Within r2SCAN+rVV10, a shorted capacitor of polar (Pca21) HfO2 (001) between N-ended TaN(111) electrodes (8 cation planes thick, rock-salt TaN strained to fit the film, abrupt single-domain model, polarization counted from cubic fluorite, planes counted from the interface that the polarization points away from) (remark: not checked against measurements; an electrode reconstructed) is found to have a mean cation Bader charge q_Bader in cation plane 1 of 2.62 e, a mean cation Bader charge q_Bader in cation plane 2 of 2.65 e, a mean cation Bader charge q_Bader in cation plane 3 of 2.65 e, a mean cation Bader charge q_Bader in cation plane 4 of 2.65 e, a mean cation Bader charge q_Bader in cation plane 5 of 2.65 e and a mean cation Bader charge q_Bader in cation plane 6 of 2.66 e.
Within r2SCAN+rVV10, a shorted MFM stack of NiAl(110)/o-ZrO2(001) (Pca21)/NiAl(110) (8 cation layers in the film, NiAl (CsCl prototype) strained to the film's in-plane lattice, sharp-interface monodomain model, P defined with respect to cubic fluorite, layers indexed from tail to head of P) (remark: not checked against measurements; the electrode is strained by up to 7.8%; an electrode reconstructed) is found to have a mean cation Bader charge q_Bader in cation plane 1 of 2.61 e, a mean cation Bader charge q_Bader in cation plane 2 of 2.68 e, a mean cation Bader charge q_Bader in cation plane 3 of 2.68 e, a mean cation Bader charge q_Bader in cation plane 4 of 2.68 e, a mean cation Bader charge q_Bader in cation plane 5 of 2.68 e and a mean cation Bader charge q_Bader in cation plane 6 of 2.68 e.
Within r2SCAN+rVV10, a wurtzite ZnO(0001) capacitor with short-circuited Al(111) electrodes (8 cation planes thick, fcc Al strained to fit the film, single domain, planes counted from the interface that the polarization points away from) (remark: not checked against measurements; an electrode reconstructed; an interface reacted) is found to have a mean cation Bader charge q_Bader in cation plane 1 of -0.07 e, a mean cation Bader charge q_Bader in cation plane 2 of 1.26 e, a mean cation Bader charge q_Bader in cation plane 3 of 1.26 e, a mean cation Bader charge q_Bader in cation plane 4 of 1.26 e, a mean cation Bader charge q_Bader in cation plane 5 of 1.26 e and a mean cation Bader charge q_Bader in cation plane 6 of 1.26 e.
a Hf0.5Zr0.5O2(100) thin-film capacitor (tetragonal P42/nmc polymorph) with Ti-terminated TiN(111) electrodes at zero bias (short circuit) (8 cation planes thick, ordered alloy, clamped to the polar phase's lattice, pseudocubic indices, fourfold axis in the plane along the polar phase's long axis, rock-salt TiN strained to fit the film, abrupt single-domain model, planes counted from an interface, mean of both sides) was studied in r2SCAN+rVV10 (remark: not checked against measurements), where its mean cation Bader charge q_Bader in cation plane 1 equals 2.03 e, its mean cation Bader charge q_Bader in cation plane 2 equals 2.66 e, its mean cation Bader charge q_Bader in cation plane 3 equals 2.67 e and its mean cation Bader charge q_Bader in cation plane 4 equals 2.67 e.